| Compound | Symmetry | Case | Functional | Result |
|---|---|---|---|---|
| ordered Cd0.75Hg0.25Te | Cm, monoclinic | ε_biax = -1% in the (010) plane | DFT (PBEsol) | strain-induced change in total energy 1.438 meV atom⁻¹; average in-plane stress (tensile positive) -0.599 GPa |
| Nb3VSe6 | P6_322, hexagonal | ε_[1-100] = +0.75%, uniaxial | PET-OMat-S (machine-learned potential) | strain-induced change in total energy 0.438 meV atom⁻¹; uniaxial stress σ (positive in tension) 0.938 GPa |
| ScIn2AlO6 | Cm, monoclinic | +2% biaxial strain parallel to (010), zero out-of-plane strain | SevenNet-0+D3(BJ) (machine-learned potential) | strain-induced change in total energy 9.052 meV atom⁻¹; average in-plane stress (tensile positive) 5.741 GPa |
| W6Mo | Fmmm | -0.75% uniaxial strain along [010] | EAM (force field) | strain-induced change in total energy 1.104 meV atom⁻¹; uniaxial stress σ (positive in tension) -2.974 GPa |
| marcasite-type RuAs2 | Pnnm | -1.5% uniaxial strain along [010] | SevenNet-l3i5 (machine-learned potential) | strain-induced change in total energy 1.875 meV atom⁻¹; uniaxial stress σ (positive in tension) -2.247 GPa |
| KSbO3 | Pnma, orthorhombic | ε_biax = +1.2% in the (100) plane | DFT (PBEsol) | strain-induced change in total energy 3.306 meV atom⁻¹; average in-plane stress (tensile positive) 3.690 GPa |
| HgZnS2 | P3m1 | -1.2% biaxial strain in the (0001) plane | PET-OMat-S+D3(BJ) (machine-learned potential) | strain-induced change in total energy 2.169 meV atom⁻¹; average in-plane stress (tensile positive) -1.334 GPa |
| ordered Mg0.5Zn0.5O | Cm, monoclinic | ε_biax = -2% in the (001) plane | PET-MAD-S 1.6+D3(BJ) (machine-learned potential) | strain-induced change in total energy 6.363 meV atom⁻¹; average in-plane stress (tensile positive) -4.482 GPa |
| AuAg12In3 | Pmmm, orthorhombic | ε_[010] = +0.8%, uniaxial | PET-OMAD-S (machine-learned potential) | strain-induced change in total energy 0.245 meV atom⁻¹; uniaxial stress σ (positive in tension) 0.573 GPa |
| AlTaO4 | C2/m | -3% biaxial strain in the (001) plane, other dimensions held | SevenNet-0 (machine-learned potential) | strain-induced change in total energy 31.32 meV atom⁻¹; average in-plane stress (tensile positive) -14.86 GPa |
| ordered MgS0.5Se0.5 | P-4m2, tetragonal | ε_[001] = +1.6%, uniaxial | PBE+D3(BJ) | strain-induced change in total energy 0.466 meV atom⁻¹; uniaxial stress σ (positive in tension) 0.422 GPa |
| ordered Zr0.25Ti0.75O2 | C222, orthorhombic | ε_[001] = -1.6%, uniaxial | PET-OMat-S (machine-learned potential) | strain-induced change in total energy 1.359 meV atom⁻¹; uniaxial stress σ (positive in tension) -2.197 GPa |
| vacancy-ordered double perovskite Cs2SnCl6 | - | ε_biax = -1% in the (001) plane | DFT (PBEsol) | strain-induced change in total energy 0.392 meV atom⁻¹; average in-plane stress (tensile positive) -0.210 GPa |
| Ti2NbN3 | P-3m1, trigonal | +2.4% biaxial strain parallel to (0001), zero out-of-plane strain | SevenNet-0 (machine-learned potential) | strain-induced change in total energy 21.15 meV atom⁻¹; average in-plane stress (tensile positive) 13.66 GPa |
| tetragonal LiInO2 | - | ε_[001] = +2%, uniaxial | r2SCAN meta-GGA | strain-induced change in total energy 0.805 meV atom⁻¹; uniaxial stress σ (positive in tension) 1.148 GPa |
| ordered NbSe0.5Te1.5 | - | nanosheet, uniaxial Δa/a_0 = +1.6%, with a the shortest lattice vector | PET-OMAD-S (machine-learned potential) | strain-induced change in total energy 1.605 meV atom⁻¹; 2D uniaxial stress σ (positive in tension) 0.760 N/m |
| ordered Sn0.3125Ge0.6875 | Pm, monoclinic | ε_biax = +1.6% in the (001) plane | r2SCAN meta-GGA | strain-induced change in total energy 5.299 meV atom⁻¹; average in-plane stress (tensile positive) 2.092 GPa |
| VTaC2 | R-3m, rhombohedral | ε_biax = +1% in the (0001) plane | PET-MAD-S 1.6 (machine-learned potential) | strain-induced change in total energy 2.571 meV atom⁻¹; average in-plane stress (tensile positive) 4.110 GPa |
| Mn2HfTiO6 | R3 | -0.5% biaxial strain in the (0001) plane | SevenNet-l3i5 (machine-learned potential) | strain-induced change in total energy 0.562 meV atom⁻¹; average in-plane stress (tensile positive) -1.551 GPa |
| BiSbSe3 | - | sheet, -1% biaxial strain in its plane | PET-MAD-S 1.6 (machine-learned potential) | strain-induced change in total energy 1.384 meV atom⁻¹; avg. in-plane σ_2D (tension > 0) -0.772 N/m |
| ordered Sn0.125Si0.875 | Cm, monoclinic | ε_[100] = +4.5%, uniaxial | GFN1-xTB (tight binding) | strain-induced change in total energy 14.48 meV atom⁻¹; uniaxial stress σ (positive in tension) 4.501 GPa |
| K2S3 | Cmc21 | +3% biaxial strain in the (001) plane, other dimensions held | PET-OMAD-S (machine-learned potential) | strain-induced change in total energy 5.814 meV atom⁻¹; average in-plane stress (tensile positive) 1.121 GPa |
| ordered In1.5Al0.5O3 | R3, rhombohedral | ε_biax = -0.8% in the (0001) plane | DFT (PBEsol) | strain-induced change in total energy 1.894 meV atom⁻¹; average in-plane stress (tensile positive) -3.032 GPa |
| FeCo2Ni4Au | Pmm2, orthorhombic | ε_biax = +1% in the (100) plane | EAM (force field) | strain-induced change in total energy 1.048 meV atom⁻¹; average in-plane stress (tensile positive) 1.380 GPa |
| K2Si2O5 | I41/a | +1% biaxial strain in the (110) plane | PET-OMAD-S (machine-learned potential) | strain-induced change in total energy 0.701 meV atom⁻¹; average in-plane stress (tensile positive) 0.692 GPa |
| Zn5S3Se2 | R3m | -2.4% uniaxial strain along [1-100] | Stillinger-Weber (force field) | strain-induced change in total energy 3.198 meV atom⁻¹; uniaxial stress σ (positive in tension) -2.050 GPa |
| WS2 | P63/mmc | -1.5% biaxial strain in the (0001) plane | PET-OMAD-S+D3(BJ) (machine-learned potential) | strain-induced change in total energy 7.810 meV atom⁻¹; average in-plane stress (tensile positive) -5.215 GPa |
| ordered RuGe0.25Si0.75 | R3, rhombohedral | ε_[0001] = -1.2%, uniaxial | r2SCAN meta-GGA | strain-induced change in total energy 2.129 meV atom⁻¹; uniaxial stress σ (positive in tension) -4.176 GPa |
| In2Ga3AlAs6 | Cm, monoclinic | +1.5% biaxial strain parallel to (001), zero out-of-plane strain | MACE-MPA-0 (machine-learned potential) | strain-induced change in total energy 4.578 meV atom⁻¹; average in-plane stress (tensile positive) 1.835 GPa |
| K3TaNb2O9 | P4mm, tetragonal | ε_[110] = +2%, uniaxial | DFT (PBEsol) | strain-induced change in total energy 3.957 meV atom⁻¹; uniaxial stress σ (positive in tension) 5.171 GPa |
| Sn2SO | - | nanosheet, under an in-plane biaxial strain of -2% | PET-MAD-S 1.6+D3(BJ) (machine-learned potential) | strain-induced change in total energy 4.453 meV atom⁻¹; avg. in-plane σ_2D (tension > 0) -0.912 N/m |
| ZrSnO4 | C2, monoclinic | ε_biax = +1% in the (001) plane | MACE-MPA-0+D3(BJ) (machine-learned potential) | strain-induced change in total energy 0.332 meV atom⁻¹; average in-plane stress (tensile positive) 0.233 GPa |